Computed values

Crystal; Space group; Functional; Result
LiAg2Sb; P63/mmc; r2SCAN; net magnetization 0.0 μ_B/atom
KMgPO4·H2O; Pmn2_1; r2SCAN; formation energy -2.2 eV atom⁻¹